DFT results

hybrid DFT (HSE06) predicts that GdSI (space group Pmmn, No. 59) has a calculated bandgap of 3.5 eV. DFT (r2SCAN) predicts that the La-Co-Sn compound LaCoSn (space group P6$_3$/mmc, No. 194) has a formation energy from the elements of -0.4 eV per atom. hybrid DFT (HSE06) gives Ag4CdFe2SnO8 (space group C2/m) a largest site-resolved magnetic moment of 4.08 Bohr magnetons, a saturation magnetisation μ_0M_s of 0.00 T and a lowest energy among non-FM spin configurations, referenced to FM of -9 meV per magnetic atom. DFT (r2SCAN) predicts that ordered Sc$_{0.2}$In$_{0.8}$N (space group I4/m, No. 87) has a net magnetization of 0.0 μB per atom.